Calculated properties

- diamond (carbon), gold at a substitutional site, charge q = 0, 2S = 3: r²SCAN + T-matrix (remark: not checked against measurements; leaves out scattering by the defect's spin or reorientation) phonon-scattering resonance frequency f_res 4.5 THz
- α-cristobalite SiO2(101) with a single-silanol density of 4.9 nm⁻², gain peak (mostly the O-H stretch of weakly hydrogen-bonded OH bonded to Si) in the infrared difference spectrum (after less before, reacting groups only, field normal to the surface, 20 cm-1 line width) of the step Mo(CO)6 → Mo(CO)5* + CO, simulation cell of 1.6 nm²: r²SCAN+rVV10 (remark: such values missed their lab check in r2SCAN+rVV10; the product may have lower forms) vibrational frequency in the harmonic approximation 3807 1/cm
- HfO2 on In-terminated InP(001), In atom (bonded to 3 O at 2.17 to 2.35 Å and 2 P at 2.54 to 2.55 Å; 0.6 Å into the InP from the interface) in a stack: HSE06 ΔSCF (remark: atoms' shifts narrowly missed their lab check; one small model of the interface) In 3d core-level shift with respect to the mean binding energy in the InP interior -0.01 eV
- surface reaction AlClI_ads → AlI_ads + Cl_ads on NiAl(110), Al/Ni termination: r²SCAN+rVV10//rev-vdW-DF2 (remark: the same calculation in rev-vdW-DF2 missed its lab check) barrier height from the adsorbed reactant to the transition state 0.47 eV
- gas-phase dissociation GeH2(SiH3)⁺ → GeH2⁺ (as loosely held pieces) + SiH3: ωB97M-V//ωB97X-D3(BJ) (remark: not checked against measurements) E_diss at 0 K 3.35 eV
- an O vacancy with added Cl near the interface of amorphous Al2O3 on amorphous InGaZnO4, 0.2 Å into the amorphous InGaZnO4 from interface 1: HSE06 (remark: one site in one model; shallow levels aren't counted) stable charge state across the a-InGaZnO4 band gap 1 e
- unpassivated Ir(111) surface, reaction Hf(NMe2)4 → Hf(NMe2)3* + NMe2* (dissociative adsorption), surface supercell of 1.02 nm²: RPBE//r²SCAN+rVV10 (remark: r2SCAN+rVV10 missed its lab check on barriers; a higher saddle may lie on the way; crowded by its periodic images; the saddle covers only a later part of the step) forward reaction barrier from the adsorbed state 0.97 eV, ΔE‡ measured from the infinitely separated reactants 0.91 eV, activation energy of the reverse reaction 0.24 eV
- F-bearing a-Al2O3 in a rearranged geometry after 1:2 exchange of O for F at 0.9 O sites/nm², reaction O(surface) + F2(g) → 2 F(surface) + 1/2 O2(g), cell area 1.11 nm²: r²SCAN+rVV10 (remark: not checked against measurements; one patch of a glass that a learned potential made) mean energy of reaction for building up this coverage from zero -4.71 eV
- gas-phase reaction SiF3N(CH3)2 → SiF3NCH3 + CH3: r²SCAN+rVV10//PBE0-D3(BJ) reaction enthalpy at 298 K 337.3 kJ mol⁻¹
- TiN(111), with a full layer of O in the places of the next N, and H on one O in three, tetrakis(dimethylamido)molybdenum adsorbed, 0.93 nm² cell: r²SCAN+rVV10 (remark: a lower, reacted state exists) closest approach of the molecule's N to any surface H atom 1.73 Å, net Bader charge of the adsorbed molecule 0.18 e
- GaN (gallium nitride), pair made of a substitutional boron impurity at the gallium site and a substitutional boron impurity at the gallium site, charge +1, spin 1/2, about C1 symmetry, nucleus: Ga with 4 N at 1.93 to 2.00 Å, 2.0 Å from the atom with the most spin: HSE06 ⁶⁹Ga quadrupolar coupling constant C_Q 19.0 MHz, η_Q 0.41, net unpaired spin inside the atomic Voronoi polyhedron -0.006 electrons, s contribution to the site's PAW-sphere spin magnetisation -0.005 electrons, PAW-sphere p spin population of the atom -0.011 electrons, integrated d spin density inside the atomic PAW sphere 0.007 electrons
- hydroxylated monoclinic HfO2(-111), with 2.3 terminal OH, 2.3 bridging OH and 2.3 H2O per nm², reaction O-H* + SiMe3(NMe2) → O-SiMe3* + HNMe2 (first ligand exchange), 1.31 nm² cell: r²SCAN+rVV10 (remark: so low a frequency is only rough) transition-state ν_imag (lower bound) 85 1/cm